Simulation summary

Y₅Ge₄ [#64], structure optimized with r2SCAN, axes chosen so that a > c > b by r2SCAN + SOC → average Fermi velocity 3.53 ×10⁵ m/s
Σ83 (119)[1-10] symmetric tilt grain boundary in rock-salt TiN by r2SCAN → largest interstitial site radius, taken to the nearest atomic centre rather than the atom's surface 3.16 angstrom
substrate-free ZrO₂ film with a thickness of 6 cation layers, cut parallel to the (001) plane of the polar Pca21 crystal, polar axis along c, 1×2 supercell (53 Å²) with 2 OH⁻ adsorbed on the positive surface and 2 H⁺ on the negative, 1 Ge substituting for Zr in the negative surface's outermost cation layer by one-shot HSE06 on r2SCAN+rVV10 orbitals and geometries (remark: not checked against measurements) → energy to incorporate germanium from rutile-structured GeO₂ while expelling monoclinic ZrO₂ -0.827 eV per Ge
w-CuBr with a 180° domain wall on (31-40), kinked IDB*, kink spacing 3½ cells, migrating by kink motion by HSE06 on r2SCAN+rVV10 geometries (remark: not checked against measurements; the cell's two walls may interact) → domain-wall energy 195.3 mJ/m², energy barrier for domain-wall motion by one step, per unit area 42.3 mJ/m²
hydrogenated amorphous Si network (H₁₂Si₁₀₈) in which 10% of the atoms are H, reaction Si-Si + NH3 → Si-NH2 + H-Si of one molecule with one Si-Si bond, for cleavage of one 2.49 Å bond selected for a low saddle-point energy, between the attacked Si (bonded to 4 Si) and the leaving Si (bonded to 4 Si, at 82°, 111° and 132° to the bond) by r2SCAN+rVV10 (remark: barely checked against measurements; a learned potential made the glass; some cells of the glass have a lower form; probably about 0.2 eV too low, to judge by coupled cluster on molecules; the highest of 2 saddles) → energy of the activated complex relative to the free gas and the bare glass 0.55 eV
MoO₂(NH₂)Br₂* → MoO₂(NH)Br₂* + H* on the Mo/N-terminated β-Mo₂N(001) surface by optB88-vdW//rev-vdW-DF2 (remark: the same calculation in rev-vdW-DF2 missed its lab check) → barrier height from the adsorbed reactant to the transition state 1.64 eV
Si0.5Ge0.5(100)-(2×1), with one F on each dimer atom, etch step (*Si)2(*SiF)GeF + H(g) → (*Si)2GeHF + *SiF• (H• breaking the Ge-Si dimer bond, from the Ge side), at a site where one Ge atom starts bonded to F at 1.74, Si at 2.40, Si at 2.41, Si at 2.46 Å, 1.22 nm² cell by r2SCAN+rVV10 (remark: one random arrangement of the alloy) → zero-point vibrational energy correction to the reaction energy, separated reactants to product 0.19 eV
InGaZnO₄ in the amorphous state, O atom (neighbours Ga at 1.86 Å (which has 5 O), In at 2.09 Å (5 O), In at 2.12 Å (5 O); 3.39 Å from the defect) at an O vacancy holding one H (charge -1; as H on metal; the missing O was bonded to 3 In and 1 Zn; nearest metals Zn at 1.6 Å, In at 2.0 Å, In at 2.3 Å, In at 2.5 Å and Ga at 3.6 Å) by r2SCAN (remark: not checked against measurements; a learned potential made the glass; metals trap two of the electrons, and in HSE06 such forms are almost never as stable as charge +1; without the cell's charged background, about 0.2 eV higher per unit of positive charge; with the core hole its sign may differ) → initial-state contribution to the O 1s binding energy shift from the average over O atoms in the defect-free film -0.31 eV, defect-induced initial-state shift in the O 1s binding energy of the same atom -0.56 eV